Computed values

Formula & Case & Method & Remark & 0 K thermochemical limit for the reaction [eV] \\
\hline
electron-impact fragmentation of As(O)H gas into the cation AsH⁺ and the atomic anion O⁻ & - & B2GP-PLYP-D3(BJ)//ωB97X-D3(BJ) & not checked against measurements & 12.72 \\
the gas-phase dissociative electron attachment e⁻ + NbBr3 → NbBr2⁻ + Br & - & ωB97M-V//ωB97X-D3(BJ) & not checked against measurements; a ground state's spin is unsure & 1.93 \\
electron-impact fragmentation of COS gas into the cation CS⁺ and the atomic anion O⁻ & - & B2GP-PLYP-D3(BJ)//ωB97X-D3(BJ) & not checked against measurements; spin-contaminated & 17.04 \\
gas-phase electron-impact dissociative ionization TaO2Cl + e⁻ → Cl⁺ + TaO2 + 2e⁻ & - & ωB97M-V//ωB97X-D3(BJ) & not checked against measurements & 17.64 \\
gas-phase dissociative electron attachment e⁻ + ZrCp2Me2 → ZrCpMe2⁻ + Cp & - & PBE0-D3(BJ)//ωB97X-D3(BJ) & not checked against measurements; a ground state's spin is unsure & 3.99 \\
gas-phase ion-pair formation e⁻ + Fe(CO)3(NMe3) → Fe(CO)3⁻ + NMe3⁺ + e⁻ & - & PBE0-D3(BJ)//ωB97X-D3(BJ) & not checked against measurements; a ground state's spin is unsure & 7.35 \\
gas-phase dissociative electron attachment e⁻ + GeH2(iBu) → GeH2⁻ + iBu & - & CCSD(T)//ωB97X-D3(BJ) & not checked against measurements & 1.02 \\
the gas-phase dissociative electron attachment e⁻ + SiEt(OMe) → SiEt⁻ + OCH3 & - & B2GP-PLYP-D3(BJ)//ωB97X-D3(BJ) & not checked against measurements & 3.87 \\
gas-phase DEA reaction e⁻ + CH → C⁻ + H & - & CCSD(T)//ωB97X-D3(BJ) & not checked against measurements & 2.18 \\
the gas-phase dissociative ionization e⁻ + SO3 → SO2⁺ + O + 2 e⁻ & - & B2GP-PLYP-D3(BJ)//ωB97X-D3(BJ) & not checked against measurements & 15.61 \\
the gas-phase dissociative ionization e⁻ + GeCl(OEt) → Ge(OEt) + Cl⁺ + 2 e⁻ & - & r2SCAN-D4//ωB97X-D3(BJ) & not checked against measurements & 17.36 \\
electron-attachment-induced fragmentation of vapor-phase S2Cl2 into SSCl⁻ and neutral Cl & parent molecule: disulfur dichloride & ωB97M-V//ωB97X-D3(BJ) & not checked against measurements; a ground state's spin is unsure & -0.05 \\